{"formula": "O-vacancy defect near the interface of an amorphous Al2O3 film on amorphous InGa3Zn2O8", "case": "1.3 Å into the amorphous Al2O3 from interface 2, total charge +2, reaction: H in the O vacancy + H on a nearby anion → the vacancy + H2", "xc": "r2SCAN", "remark": "one path at one site in one model; the reactants have a lower arrangement; not checked against measurements", "forward energy barrier [eV]": 0.74, "ΔE_rxn [eV]": 0.33}
{"formula": "sinoite (Si2N2O)", "case": "Zn-for-Si substitution, spin-1 center in the 0 charge state, symmetry close to C1", "xc": "DD-PBE0 on HSE06 geometries", "total spin population on the N atoms [electrons]": 1.86, "total spin population on the O atoms [electrons]": 0.10, "total spin population on the Si atoms [electrons]": 0.01, "total spin population on the Zn atoms [electrons]": 0.03}
{"formula": "electron-impact ion-pair formation from gas-phase OsF2 giving OsF⁺ and F⁻", "xc": "CCSD(T)//ωB97X-D3(BJ)", "remark": "not checked against measurements", "thermodynamic energy threshold E_thr at 0 K [eV]": 10.74}
{"formula": "amorphous SiO2 on rutile SnO2(101)", "case": "mean line of the regular O atoms inside the amorphous SiO2 in a stack", "xc": "PBEsol on HSE06 geometries", "remark": "one small model of the interface", "standard deviation of the initial-state O 1s core-level shift across atoms [eV]": 0.15}
{"formula": "0.25 ML O(fcc)/Ir(111)-(2×2)", "case": "surface O atom (bonded to Ir, and to C of the adsorbate; 0.9 Å above the adsorbate-free surface's top heavy atom) beside reacted HCHO (split into CHO (on Ir and O) and H (on Ir)), surface coverage 0.98 nm⁻²", "xc": "r²SCAN on r²SCAN+rVV10 geometries", "remark": "other products may be lower", "initial-state Bader charge of O (no core hole) [e]": -1.12, "Bader charge on core-ionised O, counting the hole's positive charge [e]": -0.71}
{"formula": "the gas-phase reaction Ta(NtBu)(OiPr)3 → Ta(NtBu)(OiPr)2 + OiPr", "xc": "ωB97M-V//PBE0-D3(BJ)", "remark": "not checked against measurements", "bond dissociation enthalpy at 298 K [kJ/mol]": 483.3, "reaction Gibbs free energy at 298 K and 1 bar [kJ/mol]": 415, "reaction Gibbs free energy at 500 K and 1 bar [kJ/mol]": 367, "reaction Gibbs free energy at 700 K and 1 bar [kJ/mol]": 320}
{"formula": "the reaction SiBrCl* → SiCl* + Br* on Si-terminated tetragonal MoSi2(112)", "xc": "r²SCAN+rVV10//rev-vdW-DF2", "remark": "the same calculation in rev-vdW-DF2 missed its lab check", "reaction barrier measured from the adsorbed reactant [eV]": 0.22}
{"formula": "a free-standing (100) film of 6 cation layers cut from polar orthorhombic (Pca21) ZrO2", "case": "polar axis c, with 1 H2O taken up on each face per 26 Å² cell", "xc": "r²SCAN on r²SCAN+rVV10 geometries", "remark": "the same calculation in r2SCAN+rVV10 missed its lab check", "E_surf (mean of both faces, relative to the crystal and free H2O at 0 K) [J m⁻²]": 0.38, "[E(slab + n H2O) − E(bare slab) − n E(H2O)]/n [eV]": -1.810}
{"formula": "Ta diffusion along the Σ9 (221)[1-10] symmetric tilt grain boundary in fcc Cu", "xc": "PBEsol", "remark": "the same calculation in r2SCAN missed its lab check", "segregation energy relative to the most stable site in bulk Cu (negative = favourable) [eV]": -0.32}
{"formula": "aqueous Si(OSiH3)3-OSiH3 + HF + H3O⁺ reaction (Si–O cleavage, SiO2 cluster model)", "case": "with 3 extra water molecules treated explicitly, 1 mol L⁻¹ preassembled etchant, via an associative pathway", "xc": "r²SCAN-D4/SMD//B3LYP-D4", "remark": "this method missed its lab check", "Gibbs free energy of the reactant complex relative to the separated reactants at 25 °C [kJ/mol]": 38.2, "ΔG‡(TS1) relative to separated reactants (Si–F formation + 2 H transfers, 25 °C) [kJ/mol]": 73.2, "G_rel of the 1st intermediate (adduct, T = 25 °C, referenced to separated reactants) [kJ/mol]": 70.5, "G_rel of intermediate 2 (adduct, 25 °C, reference: reactants at infinite separation) [kJ/mol]": 63.0, "free energy of the product complex with respect to the isolated reactants at 25 °C [kJ/mol]": 32.6}
{"formula": "(Ga + Ta)-doped rutile TiO2 (16-f.u. cell, Ti sites substituted with 1 Ga and 1 Ta)", "case": "lowest arrangement found, stress-free, space group Fmmm", "xc": "r²SCAN+rVV10", "remark": "not checked against measurements", "O weight at the valence band maximum (VBM)": 0.98, "titanium character of the conduction-band-edge states": 0.95}
{"formula": "2H-stacked WS2 (P63/mmc) in which arsenic substitutes for 2.08% of the sulfur atoms (impurity density 7.7×10²⁰ cm⁻³)", "case": "layered crystal in bulk form, neutral dopant superlattice, r2SCAN+rVV10 cell parameters of the undoped host, SOC excluded", "xc": "TASK on r²SCAN+rVV10 geometries", "remark": "not checked against measurements", "Fermi level position below the VBM in a rigid-band model of the undoped host with the same number of holes [eV]": 0.441, "D(EF) for rigid bands of the pure host at matched hole density [per eV per cm³]": 3e+21}
{"formula": "4H-SiC", "sg": "#186", "case": "Rh-for-Si substitution, 4H, hexagonal silicon site, +1 charge state, electron-phonon scattering neglected, isotropic average", "xc": "PBEsol (partly with r²SCAN force constants) + T-matrix and Boltzmann transport", "remark": "the same calculation in r2SCAN missed its lab check on dopants that give free carriers; the defect's scattering is probably a little low; rough, as it's largely extrapolated to long waves; from a small supercell, whose images affect the defect strongly", "lattice part of the thermal conductivity at 300 K with 1 × 10²¹ defects per cm³ [W/m·K]": 57.9}
{"formula": "amorphous In-Ga-Zn-O (In:Ga:Zn = 4:1:1)", "case": "Zn atom (bonded to 4 O; 3.76 Å from the defect) at interstitial H (charge -1; as H on metal; nearest metals In at 1.8 Å, Zn at 2.1 Å, In at 2.6 Å, Zn at 2.8 Å and In at 3.0 Å)", "xc": "r2SCAN", "remark": "such values missed their lab check; a learned potential made the glass; usually not the lowest form at this charge", "electric quadrupole interaction constant C_Q(⁶⁷Zn) [MHz]": -18.6, "EFG asymmetry parameter η": 0.83}
{"formula": "self-trapped hole center in a-In2O3 (peroxide configuration, q = +2)", "case": "within a few angstroms of a valence-band-edge oxygen atom, originally with indium neighbors at 2.09, 2.15 and 2.25 Å, Fermi energy at the conduction band edge, with respect to the perfect film", "xc": "r2SCAN", "remark": "a learned potential made the glass; not checked against measurements, and a related check on crystals missed; one site in one model", "defect formation energy E^f[X^q] for q = +2 [eV]": 1.73}
{"formula": "amorphous In-Ga-Zn-O (In:Ga:Zn = 10:1:1)", "case": "O atom (bonded to 4 In; 3.44 Å from the defect) at interstitial H (charge -1; as a hydroxyl; nearest metals Zn at 2.5 Å, In at 2.6 Å, In at 2.7 Å, In at 3.4 Å and In at 3.6 Å)", "xc": "LAK on r²SCAN geometries", "remark": "such values missed their lab check; a learned potential made the glass; it may ionize in a larger cell; metals trap two of the electrons, and in HSE06 such forms are almost never as stable as charge +1; includes a lasting rearrangement of the glass", "NQCC C_Q for ¹⁷O [MHz]": -1.18}
{"formula": "polar orthorhombic (Pca21) Hf0.5Zr0.5O2", "case": "coherent with the (001) plane of the polar phase at -2% biaxial strain, in its own most stable orientation, one SQS supercell (Hf16Zr16O64)", "xc": "r²SCAN+rVV10", "effective number of nearest neighbors of Hf": 6.8, "mean bond length around Hf [Å]": 2.132, "effective number of nearest neighbors of Zr": 6.7, "mean bond length around Zr [Å]": 2.144, "effective number of nearest neighbors of O": 3.4, "mean bond length around O [Å]": 2.136}
{"formula": "gas-phase reaction PtMe2(PMe3)2 → PtMe2(PMe3) + PMe3", "xc": "PBE0-D3(BJ)", "Pt-P internuclear distance to the outgoing ligand in the undissociated reactant [Å]": 2.267, "cumulative Wiberg-Mayer bond order of the leaving ligand to the remaining fragment": 0.52, "k_rel (relaxed force constant) of the bond undergoing dissociation [N/m]": 194, "Bader charge of the leaving ligand in the reactant [e]": 0.29, "electronic dissociation energy to unrelaxed fragments [kJ/mol]": 230}
{"formula": "bare TiN(100) surface", "case": "reaction MoO2Cl2 → MoO2Cl* + Cl* at a full inhibitor layer of butylphosphonic acid (bound by BuPO3H2 → PC4H10O3* + ½ H2; 5.6 per nm²), surface cell area 1.78 nm², p = 10 Pa", "xc": "transition-state theory on rev-vdW-DF2//r²SCAN+rVV10", "remark": "not checked against measurements; from a constrained structure, not a true saddle; its electronic state is in doubt; the final products' energy is unknown; with estimated vibrations", "log10(r_net / s⁻¹) per site at 250 °C, competing reactions neglected": -61.6, "log10(r_net / s⁻¹) per site at 400 °C, competing reactions neglected": -48.3, "log10(r_net / s⁻¹) per site at 550 °C, competing reactions neglected": -39.9}
{"formula": "diamond cubic Si", "case": "Hf at an interstitial site, charge +1, spin 3/2, about Td symmetry, nucleus: Si with 4 Si at 2.35 to 2.36 Å, 6.1 Å from the atom with the most spin, mean of 24 alike", "xc": "HSE06", "remark": "the isotropic part lacks core polarization", "²⁹Si A-tensor principal component of least magnitude [MHz]": -2.26, "middle principal silicon-29 HFC value by magnitude [MHz]": -2.41, "largest-magnitude principal component of A(²⁹Si) [MHz]": -3.16}
{"formula": "gas-phase ligand exchange Mo(N(CH3)2)4 + BH3 → MoH(N(CH3)2)3 + BH2N(CH3)2", "xc": "ωB97M-V//ωB97X-D3(BJ)", "remark": "not checked against measurements", "enthalpy change from reactants to products at 298 K [kJ/mol]": -89.5, "ΔrG(100 °C, 1 bar) [kJ/mol]": -109.5, "ΔrG(200 °C, 1 bar) [kJ/mol]": -115.1, "ΔrG(300 °C, 1 bar) [kJ/mol]": -120.7, "ΔrG(400 °C, 1 bar) [kJ/mol]": -126.3}
{"formula": "amorphous In-Ga-Zn-O (In:Ga:Zn = 1:2:1)", "case": "O atom (bonded to 2 In and 1 Ga; 2.96 Å from the defect) at interstitial H (charge -1; as a hydroxyl; nearest metals In at 2.5 Å, In at 2.6 Å, In at 2.6 Å, Ga at 2.9 Å and In at 3.0 Å)", "xc": "r2SCAN", "remark": "such values missed their lab check; a learned potential made the glass; it may ionize in a larger cell; metals trap two of the electrons, and in HSE06 such forms are almost never as stable as charge +1; includes a lasting rearrangement of the glass; the sign means little, as η is near 1", "NQCC C_Q for ¹⁷O [MHz]": 4.21, "EFG asymmetry parameter η": 0.95}
{"formula": "Ta- and N-doped o-ZrO2 (Pca2₁), Ta on 6.25% of cation sites and N on 3.12% of anion sites", "case": "unstressed, disorder represented by a single Zr30Ta2O62N2 quasirandom cell", "xc": "PBEsol", "one third of the trace of the static dielectric tensor at fixed strain": 27.1, "clamped static relative permittivity along a (long axis)": 22.9, "ε22(0), electronic plus ionic, at fixed strain": 29.5, "ε33^S (static, polar axis c)": 28.9}
{"formula": "quartz (SiO2)", "sg": "#154", "case": "N-for-O substitution adjacent to F at an interstitial site, ground-state configuration in each charge state", "xc": "r2SCAN", "remark": "the supercell may bias an open shell's anisotropy; not checked against measurements", "min eig(Pij), elastic dipole tensor, q = +1, EF − E_VBM = 0 (positive for expansion) [eV]": 0.2, "intermediate principal value of the elastic dipole tensor (positive = expansive) for charge state +1, Fermi level at the VBM [eV]": 2.4, "largest eigenvalue of the defect force-dipole tensor at charge +1, with the Fermi level at the valence band edge (positive when the defect expands the lattice) [eV]": 3.9}